DFT results

We ran r2SCAN on La2Cu2O2TeSe (space group P4mm) and found that its frequency of the highest polar LO mode is 526 1/cm.